First-principles data

rhombohedral YRb3TeO6 (R-3c, rhombohedral) / PBEsol / net spin moment: 0.0 μB/atom